Calculated properties

Crystal	System	Theory	Remark	Result
dissociation of adsorbed MoOCl4 into adsorbed MoCl4 and O on Cl-precovered Mo(110) (5.3 Cl atoms per nm²)	A = 1.12 nm²	rev-vdW-DF2	this method missed its lab check on clean surfaces' barriers; the layer rearranges into a higher form than its reference, and a lower one may exist; it may split as it lands; the saddle has no imaginary mode on a rigid slab; the barrier may be too low, as DFT didn't follow the whole path	forward activation barrier from the adsorbed reactant 0.45 eV; Ea of the reverse step, with the products adsorbed apart as the reference 1.21 eV
reaction AlH(Cp)* → Al(Cp)* + H* on Al-terminated Al3Ti(110)	-	r²SCAN+rVV10//rev-vdW-DF2	the same calculation in rev-vdW-DF2 missed its lab check	forward activation barrier from the adsorbed reactant 0.36 eV
reaction Ru(chd)(CO)3* → Ru(cyclo[CH2CHCHCHCHCH])(CO)3* + H* on Al-terminated RuAl(100)	chd: 1,3-cyclohexadiene	optB88-vdW//rev-vdW-DF2	the same calculation in rev-vdW-DF2 missed its lab check; an adsorbed state has a lower form, perhaps behind a barrier; the barrier may be too low, as DFT didn't follow the whole path	forward activation barrier from the adsorbed reactant 0.71 eV
bond scission of adsorbed SiClCH₃ that gives CH₃* and SiCl* on the Si-terminated (111) surface of CoSi₂	-	RPBE//rev-vdW-DF2	-	forward activation barrier from the adsorbed reactant 1.41 eV